According to GGA-PBE, AlLiK4S4 [I222, no. 23] has a calculated smallest valence-to-conduction band separation at the same k-point of 3.18 eV.
At the HSE06 hybrid DFT level, huntite (CaMg3C4O12) shows a calculated smallest valence-to-conduction band separation at the same k-point of 7.04 eV.
At the r²SCAN0 level, BeLiF3 [I4_1/a, no. 88] shows a calculated smallest valence-to-conduction band separation at the same k-point of 12.39 eV, a theoretical density of 2.86 g/cm³ and an energy relative to competing phases of 73 meV atom⁻¹.
According to HSE06 hybrid DFT, RbH2I2 [P-4m2] has a calculated smallest valence-to-conduction band separation at the same k-point of 2.39 eV.
At the HSE06 hybrid DFT level, Ca2H13B3 [C2, no. 5] shows a calculated smallest valence-to-conduction band separation at the same k-point of 5.68 eV.
At the HSE06 hybrid DFT level, AuNaF6 [Fm-3m, no. 225] shows a calculated smallest valence-to-conduction band separation at the same k-point of 4.35 eV.
At the HSE06 hybrid DFT level, Y4CaON4 [I4/mmm, no. 139] shows a calculated smallest valence-to-conduction band separation at the same k-point of 1.34 eV.
At the r2SCAN meta-GGA level, MgKP [P4/nmm, no. 129] shows a calculated smallest valence-to-conduction band separation at the same k-point of 2.34 eV.
According to HSE06 hybrid DFT, WSe3Br6 [R-3, no. 148] has a calculated smallest valence-to-conduction band separation at the same k-point of 0.98 eV.
According to r²SCAN+rVV10, InTeF7 [P-1, no. 2] has a calculated smallest valence-to-conduction band separation at the same k-point of 5.00 eV.
According to HSE06 hybrid DFT, PbHfSe3 [P21/m] has a calculated smallest valence-to-conduction band separation at the same k-point of 1.13 eV.
At the r²SCANh level, YNaS2 [R-3m, no. 166] shows a calculated smallest valence-to-conduction band separation at the same k-point of 4.18 eV, a theoretical density of 3.23 g/cm³ and an energy relative to competing phases of -164 meV atom⁻¹.
At the HSE06 hybrid DFT level, Li2YAlO4 [I-42m] shows a calculated smallest valence-to-conduction band separation at the same k-point of 7.11 eV.
At the HSE06 hybrid DFT level, TaCsBr6 [F-43m, no. 216] shows a calculated smallest valence-to-conduction band separation at the same k-point of 2.87 eV.
According to HSE06 hybrid DFT, ZnGaO5P [C2/m, no. 12] has a calculated smallest valence-to-conduction band separation at the same k-point of 5.25 eV.
At the GGA-PBE level, BeLiKF4 [P6_3, no. 173] shows a calculated smallest valence-to-conduction band separation at the same k-point of 6.93 eV.
According to HSE06 hybrid DFT, CuLa2CsSe6 [C2/m, no. 12] has a calculated smallest valence-to-conduction band separation at the same k-point of 1.64 eV.
According to HSE06 hybrid DFT, Al3O4F [P-3] has a calculated smallest valence-to-conduction band separation at the same k-point of 8.26 eV.
At the HSE06 hybrid DFT level, Cs2N3Br [I4/mmm, no. 139] shows a calculated smallest valence-to-conduction band separation at the same k-point of 5.35 eV.
At the HSE06 hybrid DFT level, Tm2Ba3S6 [I4/mmm, no. 139] (remark: 4f levels left out) shows a calculated smallest valence-to-conduction band separation at the same k-point of 2.46 eV.
According to r²SCAN+D4, SiH2IF [Cmc2_1, no. 36] has a calculated smallest valence-to-conduction band separation at the same k-point of 4.68 eV.
At the HSE06 hybrid DFT level, GeF2 [P21/c] shows a calculated smallest valence-to-conduction band separation at the same k-point of 4.26 eV.
According to HSE06 hybrid DFT, InBa2O3Cl [P4/nmm, no. 129] has a calculated smallest valence-to-conduction band separation at the same k-point of 4.10 eV.
At the HSE06 hybrid DFT level, VMgCuO4 [Cmcm, no. 63] shows a calculated smallest valence-to-conduction band separation at the same k-point of 2.84 eV.
According to r2SCAN meta-GGA, Be2ZrN2 [P63/mmc] has a calculated smallest valence-to-conduction band separation at the same k-point of 1.83 eV.
According to HSE06 hybrid DFT, LiKB2O4 [Pmn2_1, no. 31] has a calculated smallest valence-to-conduction band separation at the same k-point of 6.34 eV, a theoretical density of 2.25 g/cm³ and an energy relative to competing phases of 47 meV atom⁻¹.
According to HSEsol, AgTmTe2 [R-3m, no. 166] (remark: 4f levels left out) has a calculated smallest valence-to-conduction band separation at the same k-point of 2.40 eV.
At the HSEsol level, AgBa2Sb [Fm-3m, no. 225] shows a calculated smallest valence-to-conduction band separation at the same k-point of 0.86 eV, a theoretical density of 6.02 g/cm³ and an energy relative to competing phases of 47 meV atom⁻¹.
At the r²SCAN+rVV10 level, TaCuRb2S4 [Fddd, no. 70] shows a calculated smallest valence-to-conduction band separation at the same k-point of 2.52 eV.
According to r2SCAN meta-GGA, KCuZnTe2 [I-4m2] has a calculated smallest valence-to-conduction band separation at the same k-point of 1.34 eV.
According to HSE06 hybrid DFT, HfLa2CaO6 [R3, no. 146] has a calculated smallest valence-to-conduction band separation at the same k-point of 6.23 eV, a theoretical density of 6.60 g/cm³ and an energy relative to competing phases of 27 meV atom⁻¹.
According to r2SCAN meta-GGA, RuFe2Ca2O8 [C2, no. 5] has a calculated smallest valence-to-conduction band separation at the same k-point of 0.83 eV.